amorphous InGaZnO4 (cooled at 270 K/ps), In atom (bonded to 6 O; to 5 O without the defect; 3.20 Å from the defect) at an O vacancy holding two H (charge +2; as one H on metal and a hydroxyl; the missing O was bonded to 3 Zn; nearest metals Zn at 1.8 Å, Zn at 2.2 Å, Zn at 2.5 Å, Zn at 3.2 Å and In at 3.7 Å) by HSE06 on r²SCAN geometries (remark: such values missed their lab check, which had only other elements; a learned potential made the glass) => ¹¹⁵In NMR quadrupolar coupling parameter C_Q -199 MHz